Computed values

* Ni₃Rh₃Cu [P6₃/m]: r2SCAN meta-GGA number of electrons in occupied 3d states per Ni atom 8.7, EF-referenced center of mass of the occupied Ni 3d partial DOS -2.30 eV, number of electrons in occupied 4d states per Rh atom 8.3, EF-referenced center of mass of the occupied Rh 4d partial DOS -3.06 eV, number of electrons in occupied 3d states per Cu atom 9.7, EF-referenced center of mass of the occupied Cu 3d partial DOS -2.99 eV
* YCu₂Ge [Cmcm]: r2SCAN meta-GGA number of electrons in occupied 4p states per Ge atom 3.4, EF-referenced center of mass of the occupied Ge 4p partial DOS -2.84 eV
* La₂YSn₂ [P4/mbm]: r2SCAN meta-GGA number of electrons in occupied 5s states per Sn atom 1.3, EF-referenced center of mass of the occupied Sn 5s partial DOS -7.23 eV, number of electrons in occupied 5p states per Sn atom 3.0, EF-referenced center of mass of the occupied Sn 5p partial DOS -1.92 eV
* La₆FeRh₂ [P2₁/c]: r2SCAN meta-GGA number of electrons in occupied 4d states per Rh atom 8.3, EF-referenced center of mass of the occupied Rh 4d partial DOS -2.53 eV
* Ba4Sr3 [P6/mmm]: r2SCAN meta-GGA number of electrons in occupied 5p states per Ba atom 6.0, EF-referenced center of mass of the occupied Ba 5p partial DOS -14.94 eV
* CaPtCuGe2 [I-4m2]: r2SCAN meta-GGA number of electrons in occupied 5d states per Pt atom 9.1, EF-referenced center of mass of the occupied Pt 5d partial DOS -3.82 eV, number of electrons in occupied 3d states per Cu atom 9.7, EF-referenced center of mass of the occupied Cu 3d partial DOS -3.31 eV, number of electrons in occupied 4s states per Ge atom 1.5, EF-referenced center of mass of the occupied Ge 4s partial DOS -9.16 eV
* LaScFe2Ge2C [Cm]: r2SCAN meta-GGA number of electrons in occupied 5d states per La atom 2.3, number of electrons in occupied 4f states per La atom 0.2, EF-referenced center of mass of the occupied La 4f partial DOS -2.06 eV, number of electrons in occupied 3d states per Sc atom 1.7, EF-referenced center of mass of the occupied Sc 3d partial DOS -2.15 eV, number of electrons in occupied 3d states per Fe atom 6.7
* RbKAgI₃ [P2₁/m]: r²SCAN+rVV10 number of electrons in occupied 5p states per I atom 5.6, VBM-referenced center of mass of the occupied I 5p partial DOS -1.06 eV
* ZrNiRhZn [F-43m]: r2SCAN meta-GGA number of electrons in occupied 4d states per Zr atom 3.2, EF-referenced center of mass of the occupied Zr 4d partial DOS -2.95 eV, number of electrons in occupied 3d states per Ni atom 8.9, EF-referenced center of mass of the occupied Ni 3d partial DOS -2.11 eV, number of electrons in occupied 4d states per Rh atom 8.5, EF-referenced center of mass of the occupied Rh 4d partial DOS -2.96 eV
* PbGdAuTe₃ [Cmcm]: r²SCAN+rVV10 number of electrons in occupied 6s states per Pb atom 2.0, VBM-referenced center of mass of the occupied Pb 6s partial DOS -8.28 eV, number of electrons in occupied 6p states per Pb atom 1.7, number of electrons in occupied 5d states per Gd atom 2.0, number of electrons in occupied 4f states per Gd atom 7.1, VBM-referenced center of mass of the occupied Gd 4f partial DOS -5.68 eV
* Pd₆CuAl₂ [P4₂/mnm]: r2SCAN meta-GGA number of electrons in occupied 4d states per Pd atom 9.4, EF-referenced center of mass of the occupied Pd 4d partial DOS -3.01 eV, number of electrons in occupied 3d states per Cu atom 9.7, EF-referenced center of mass of the occupied Cu 3d partial DOS -2.46 eV, number of electrons in occupied 3p states per Al atom 2.0, EF-referenced center of mass of the occupied Al 3p partial DOS -3.89 eV
* La₆AgAu [I4/mmm]: r2SCAN meta-GGA number of electrons in occupied 5d states per Au atom 9.5, EF-referenced center of mass of the occupied Au 5d partial DOS -4.69 eV